* Sn₃TiS₄Se₄ (P-3m1): r²SCAN+D3(BJ) theoretical density 4.955 g cm⁻³, average nearest-neighbor distance 2.597 Å, length of lattice vector a 3.691 Å, average distance from the Ti site to its 6 nearest neighbors 2.487 Å
* InGa₂Al₃P₆ (Cm): DFT-PBEsol theoretical density 3.420 g cm⁻³, average nearest-neighbor distance 2.372 Å, length of lattice vector a 6.765 Å, lattice parameter b 11.71 Å, unit-cell edge length c 6.776 Å, β angle of the conventional unit cell 109.6 degrees
* TiTa₂NbN₄ (P2/m): DFT-PBEsol theoretical density 11.35 g cm⁻³, average nearest-neighbor distance 2.155 Å, length of lattice vector a 5.302 Å, lattice parameter b 3.066 Å, unit-cell edge length c 5.330 Å, β angle of the conventional unit cell 109.4 degrees
* orthorhombic perovskite SZO (Pnma): DFT-PBEsol theoretical density 5.512 g cm⁻³, average nearest-neighbor distance 2.173 Å, length of lattice vector a 5.816 Å, lattice parameter b 8.163 Å, unit-cell edge length c 5.758 Å, average distance from the Sr site to its 3 nearest neighbors 2.514 Å [expt.: density 5.45 g/cm³, a = 4.1 Å (perovskite, on the paper's own axes)]
* WIn2B2 (Imm2): DFT-PBEsol theoretical density 9.381 g cm⁻³, average nearest-neighbor distance 2.105 Å, length of lattice vector a 3.275 Å, lattice parameter b 8.634 Å, unit-cell edge length c 5.448 Å, average distance from the In site to its 7 nearest neighbors 2.782 Å
* In₂Ga₃TiSb₆ (Pmm2): DFT-PBEsol theoretical density 5.448 g cm⁻³, average nearest-neighbor distance 2.689 Å, length of lattice vector a 4.423 Å, lattice parameter b 13.16 Å, unit-cell edge length c 6.373 Å, average distance from the Ti site to its 4 nearest neighbors 2.694 Å
* Si₃Ge₈C (Pm): DFT (LDA) theoretical density 4.807 g cm⁻³, average nearest-neighbor distance 2.257 Å, length of lattice vector a 6.600 Å, lattice parameter b 3.796 Å, unit-cell edge length c 9.339 Å, β angle of the conventional unit cell 90.06 degrees
* KBH₈O₇ (P-1): PBE+D3(BJ) theoretical density 1.762 g cm⁻³, average nearest-neighbor distance 1.169 Å, length of lattice vector a 6.897 Å, lattice parameter b 7.194 Å, unit-cell edge length c 7.557 Å, average first-shell bond length around the K site 2.786 Å